With r²SCAN, we obtain for LaNi2ZnAl4 (Immm) an ε′(633 nm) of 0.81 and an optical dielectric constant (imaginary part, 633 nm) of 17.

With r²SCAN, we obtain for BaAgAu2Si (P4/mmm) an ε′(633 nm) of -0.64 and an optical dielectric constant (imaginary part, 633 nm) of 11.

Calculations on Th2Ru2Tl (Cmmm) with r²SCAN yield an ε′(633 nm) of 3.3 and an optical dielectric constant (imaginary part, 633 nm) of 21.

Calculations on Sr2CuRhO6 (I4/m) with r²SCAN yield an ε′(633 nm) of -1.0 and an optical dielectric constant (imaginary part, 633 nm) of 10.

With r²SCAN, we obtain for ScPtSi (P-6m2) an ε′(633 nm) of 3.0 and an optical dielectric constant (imaginary part, 633 nm) of 12.

With r²SCAN, we obtain for Pt2GaSn (P2_1/m) an ε′(633 nm) of -6.0 and an optical dielectric constant (imaginary part, 633 nm) of 12.

Calculations on Ag3S2Br2 (C2/m) with r²SCAN yield an ε′(633 nm) of 2.7 and an optical dielectric constant (imaginary part, 633 nm) of 1.3.

With r²SCAN, we obtain for D022 NbGa3 an ε′(633 nm) of 19 and an optical dielectric constant (imaginary part, 633 nm) of 25.

With r²SCAN, we obtain for Ag2In8Ga (C2/m) an ε′(633 nm) of -34 and an optical dielectric constant (imaginary part, 633 nm) of 18.

Calculations on MoAlP (I4mm) with r²SCAN yield an ε′(633 nm) of 32 and an optical dielectric constant (imaginary part, 633 nm) of 13.

With r²SCAN, we obtain for V2Ni6Pt (C2/m) an ε′(633 nm) of -8.5 and an optical dielectric constant (imaginary part, 633 nm) of 53.

With r²SCAN, we obtain for YW2Si2 (I4/mmm) an ε′(633 nm) of 7.8 and an optical dielectric constant (imaginary part, 633 nm) of 19.

With r²SCAN, we obtain for Y2ScIn2 (P4/mbm) an ε′(633 nm) of -2.6 and an optical dielectric constant (imaginary part, 633 nm) of 8.8.

Calculations on SrLaIn2 (P4/mmm) with r²SCAN yield an ε′(633 nm) of -6.3 and an optical dielectric constant (imaginary part, 633 nm) of 24.

With r²SCAN, we obtain for Sc2TiNi3 (Immm) an ε′(633 nm) of 0.07 and an optical dielectric constant (imaginary part, 633 nm) of 18.

With r²SCAN, we obtain for Y2RuCuC (P4/mmm) an ε′(633 nm) of 0.40 and an optical dielectric constant (imaginary part, 633 nm) of 14.